DFT results

Task: estimate the detailed balance with unit sticking on optB88-vdW//rev-vdW-DF2 result for Al(C2H5)2(acac) adsorbed on Al/Cu-terminated θ-CuAl2(101) (acac: acetylacetonate) (remark: the same calculation in rev-vdW-DF2 missed its lab check on binding energies).
Answer: base-10 logarithm of the desorption rate constant in s⁻¹ at 200 °C 5.9, base-10 logarithm of the desorption rate constant in s⁻¹ at 300 °C 8.4 and base-10 logarithm of the desorption rate constant in s⁻¹ at 400 °C 10.1

Q: What does detailed balance with unit sticking on rev-vdW-DF2 give for AlH(N(CH₃)₂)2 on the Al-terminated NiAl(100) surface (remark: this method missed its lab check on binding energies)?
A: The base-10 logarithm of the desorption rate constant in s⁻¹ at 200 °C is -16.0, the base-10 logarithm of the desorption rate constant in s⁻¹ at 300 °C is -9.8 and the base-10 logarithm of the desorption rate constant in s⁻¹ at 400 °C is -5.4.

Q: What does detailed balance with unit sticking on rev-vdW-DF2 give for Al(CH₂CHCH₂)(CH₃)₂ on Al-terminated Ni₂Al₃(10-11) (remark: this method missed its lab check on binding energies)?
A: The base-10 logarithm of the desorption rate constant in s⁻¹ at 200 °C is -4.7, the base-10 logarithm of the desorption rate constant in s⁻¹ at 300 °C is -0.6 and the base-10 logarithm of the desorption rate constant in s⁻¹ at 400 °C is 2.3.

Q: What does detailed balance with unit sticking on r2SCAN+rVV10//rev-vdW-DF2 give for adsorbed Al(C₂H₅)F₂ on Al/Ru-terminated RuAl(110) (remark: the same calculation in rev-vdW-DF2 missed its lab check on binding energies; the slab's lower magnetic state isn't used)?
A: The base-10 logarithm of the desorption rate constant in s⁻¹ at 200 °C is -4.4, the base-10 logarithm of the desorption rate constant in s⁻¹ at 300 °C is -0.5 and the base-10 logarithm of the desorption rate constant in s⁻¹ at 400 °C is 2.3.

Task: estimate the detailed balance with unit sticking on rev-vdW-DF2 result for AlHI₂ on η2-CuAl(001), Al/Cu termination, axes chosen so that b < c < a (remark: this method missed its lab check on binding energies).
Answer: base-10 logarithm of the desorption rate constant in s⁻¹ at 200 °C -6.2, base-10 logarithm of the desorption rate constant in s⁻¹ at 300 °C -2.1 and base-10 logarithm of the desorption rate constant in s⁻¹ at 400 °C 0.8

Q: What does detailed balance with unit sticking on optB88-vdW//rev-vdW-DF2 give for NO adsorbed on Al-terminated D023-ZrAl₃(110) (remark: the same calculation in rev-vdW-DF2 missed its lab check on binding energies; some starts fell apart, so it may be short-lived)?
A: The base-10 logarithm of the desorption rate constant in s⁻¹ at 200 °C is -17.4, the base-10 logarithm of the desorption rate constant in s⁻¹ at 300 °C is -11.4 and the base-10 logarithm of the desorption rate constant in s⁻¹ at 400 °C is -7.2.

Q: What does detailed balance with unit sticking on r2SCAN+rVV10//rev-vdW-DF2 give for W(C₆H₆)₂ on W(110) (remark: the same calculation in rev-vdW-DF2 missed its lab check on binding energies)?
A: The base-10 logarithm of the desorption rate constant in s⁻¹ at 200 °C is -7.7 and the base-10 logarithm of the desorption rate constant in s⁻¹ at 400 °C is -0.7.